[transition-state theory on rev-vdW-DF2//r2SCAN+rVV10 (no better than guessing on published processes)] bare Mo(110) as against amorphous SiO₂ with 4.1 × 10¹⁴ OH/cm², initial uptake of Mo(CO)6 after the inhibitor trimethoxy(phenyl)silane (100 Pa; a full layer wherever it stays), precursor partial pressure 10 Pa (remark: this method missed its lab check on sticking probabilities; first steps on ideal surfaces, not a film's selectivity; one patch of a glass that a learned potential made; the slab has a lower form; this approach missed its lab check on selectivity; uptake on Mo(110) is rough): log10 of the uptake rate on Mo(110) over that on SiO2 (150 °C) = 11.6, log10 of the uptake rate on Mo(110) over that on SiO2 (250 °C) = 10.3, log10 of the uptake rate on Mo(110) over that on SiO2 (350 °C) = 9.3
[ωB97M-V//r2SCAN+rVV10 with a CCSD(T) cluster correction] Si(001)-2×1:H (otherwise fully H-covered) at −3.0% in-plane strain, reaction Cl* + H* → HCl(g) (recombinative desorption) at the two atoms of one dimer (Si-Cl and Si-H), in-plane supercell area 2.22 nm² (remark: r2SCAN+rVV10 missed its lab check on barriers; the saddle may be that of another motion): activation barrier = 2.79 eV, reverse barrier (from the adsorbed products) = 0.00 eV, overall barrier (largest rise from any state to a later one, desorption included) = 3.05 eV
[B3LYP-D4/C-PCM with 12 explicit outer waters] water-solvated [Si(C₇H₅O₃)(OH)₃] complex, tetrahedral, singlet, ligand bound by 1 carboxyl O, protonated at phenolic O; ligand, in any protonation state: salicylate: mean bond length from Si to the ligand's carboxyl O = 1.697 Å, mean bond length from Si to hydroxide = 1.618 Å, number of hydrogen bonds donated to the outer waters = 3, number of hydrogen bonds accepted from the outer waters = 3
[r2SCAN+rVV10] a free-standing (011) film of 8 cation layers cut from polar orthorhombic (Pca21) Hf0.5Zr0.5O2, polar axis c, Hf and Zr in alternate planes, with 3 × (O replaced by 2 F) on each face per 37 Å² cell (remark: not checked against measurements; includes the effect of the field from its faces' net charge): excess energy per surface area (mean of both faces, relative to the crystal and free HF and H2O at 0 K) = -0.689 J/m², energy relative to the bulk monoclinic (P21/c) phase and free HF and H2O at 0 K = -162.7 meV per cation
[harmonic transition-state theory on rev-vdW-DF2] SiH(ads) → H(ads) + Si(ads) on CoSi(100) (Co/Si termination) (remark: this method missed its lab check on barriers): log10 of the forward rate constant in s⁻¹ (200 °C) = 12.9, log10 of the forward rate constant in s⁻¹ (300 °C) = 12.9, log10 of the forward rate constant in s⁻¹ (400 °C) = 13.0, log10 of the backward rate constant in s⁻¹ (300 °C, per site at unit coverages) = 12.9
[PBEsol] interface between NaCl-type TiN(001) and fcc Rh(111), written bottom/top, 11:16 surface unit cells matched, mismatch strain up to 1.2%, each crystal twisted by 4° from the previous one (close-packed rows) (remark: the same calculation in r2SCAN missed its lab check; an idealized interface): work of adhesion (between the lower TiN and the upper Rh) = 2.20 J/m²
[transition-state theory on ωB97M(2)//PBE0-D3(BJ)] the gas-phase reaction Se(NEtMe)2 → Se(NHMe)(NEtMe) + C2H4 (remark: not checked against measurements): log10 of the high-pressure rate constant in s⁻¹ (200 °C) = -17.2, log10 of the high-pressure rate constant in s⁻¹ (300 °C) = -11.8, log10 of the high-pressure rate constant in s⁻¹ (400 °C) = -8.1
[transition-state theory on r2SCAN+rVV10] amorphous Al2O3 with 7.2 OH per nm², reaction [C2H5O]* + MoF6 → F* + [C2H5O]MoF5 at a full inhibitor layer of ethanol (bound by EtOH + OH* → C2H5O* + H2O; 5.4 per nm²), 1.11 nm² cell, gas at 10 Pa (remark: not checked against measurements; a higher saddle may lie on the way; from a constrained structure, not a true saddle; one patch of a glass that a learned potential made; the slab has a lower form; with estimated vibrations): Arrhenius activation energy of the reaction from the adsorbed state (400 °C) = 0.31 eV, log10 of the prefactor of the reaction from the adsorbed state in s⁻¹ (400 °C) = 13.2, log10 of the rate constant of the reaction from the adsorbed state in s⁻¹ (400 °C) = 10.9, log10 of the reverse rate constant in s⁻¹ (400 °C) = 4.1, log10 of the reaction probability per collision (400 °C) = -2.4